Calculated properties

r²SCAN gives Be3WN4 in P63mc a shear modulus of 117 GPa and a Young's modulus of 293 GPa.
r²SCAN gives Gd3Al5O12 in Ia-3d a shear modulus of 109 GPa and a Young's modulus of 273 GPa.
GGA-PBEsol predicts that CrTh2N3 in Immm has a shear modulus of 116 GPa and a Young's modulus of 293 GPa.
r2SCAN+U+rVV10 predicts that FeI in F4̄3m has a shear modulus of 11 GPa and a Young's modulus of 30 GPa.
r²SCAN gives Al₄CON₂ in Pmn2₁ a shear modulus of 111 GPa and a Young's modulus of 277 GPa.
r²SCAN predicts that NiCuS₄ in P2₁/c has a shear modulus of 54 GPa and a Young's modulus of 135 GPa.
r2SCAN+rVV10 gives Al₃SbAs₂ in Imm2 a shear modulus of 40 GPa and a Young's modulus of 100 GPa.
r2SCAN+U predicts that Co₃F₁₀ in P2₁ has a shear modulus of 26 GPa and a Young's modulus of 56 GPa.
r²SCAN gives Co₄Fe₅Ti₃Si₄ in Fm3̄m a shear modulus of 123 GPa and a Young's modulus of 311 GPa.
r²SCAN gives Zn3CrN4 in I-42m a shear modulus of 70 GPa and a Young's modulus of 184 GPa.
r2SCAN+U gives CuO₂ in C2/c a shear modulus of 45 GPa and a Young's modulus of 122 GPa.
r²SCAN predicts that Hf2Ti3Co2Pd13 in P4/mmm has a shear modulus of 94 GPa and a Young's modulus of 243 GPa.
r²SCAN predicts that TiH in Fm-3m has a shear modulus of 45 GPa and a Young's modulus of 124 GPa.
GGA-PBEsol predicts that VTi₄Mg₂LiN₈ in P4̄m2 has a shear modulus of 176 GPa and a Young's modulus of 425 GPa.
r2SCAN+rVV10 gives Cs2Te in I-42d a shear modulus of 4 GPa and a Young's modulus of 11 GPa.
r²SCAN predicts that Mn₂WB₄ in Immm has a shear modulus of 210 GPa and a Young's modulus of 503 GPa.
r2SCAN+D4 gives VFe₃SeS₃ in Cc a shear modulus of 44 GPa and a Young's modulus of 113 GPa.
LAK predicts that Al₂Zn₃Si₃P₈ in I4̄3m has a shear modulus of 59 GPa and a Young's modulus of 144 GPa.
r²SCAN predicts that VMn5C3 in P2/m has a shear modulus of 101 GPa and a Young's modulus of 250 GPa.
r²SCAN predicts that Al₂Ir₄FeB in Amm2 has a shear modulus of 100 GPa and a Young's modulus of 267 GPa.
r²SCAN gives VNb₂O₃ in P4/mmm a shear modulus of 141 GPa and a Young's modulus of 354 GPa.
r²SCAN predicts that AlK₃F₆ in Fm3̄m has a shear modulus of 14 GPa and a Young's modulus of 38 GPa.
r²SCAN gives FeMo₃ in Pm3̄n a shear modulus of 118 GPa and a Young's modulus of 304 GPa.
r²SCAN predicts that clinoenstatite-type MgGeO₃ has a shear modulus of 74 GPa and a Young's modulus of 186 GPa.
r²SCAN predicts that CuZn₂P₂O₈ in I4cm has a shear modulus of 26 GPa and a Young's modulus of 72 GPa.
r²SCAN predicts that FeMnYO₄ in P2/m has a shear modulus of 55 GPa and a Young's modulus of 147 GPa.
r²SCAN predicts that V₂Sc₅MgLiN₈ in P3m1 has a shear modulus of 157 GPa and a Young's modulus of 373 GPa.
r2SCAN+U predicts that Li₂CoPO₄F in Pnma has a shear modulus of 51 GPa and a Young's modulus of 130 GPa.
r2SCAN+U gives WCoYNaO₆ in P2₁ a shear modulus of 66 GPa and a Young's modulus of 172 GPa.
r²SCAN predicts that NbCuCs₂S₄ in Imm2 has a shear modulus of 6 GPa and a Young's modulus of 15 GPa.
r²SCAN predicts that Al₃Cr in I4/mmm has a shear modulus of 89.7 GPa and a Young's modulus of 208 GPa.
r²SCAN predicts that Pd₁₄Co₂S₇ in P4̄3m has a shear modulus of 41 GPa and a Young's modulus of 111 GPa.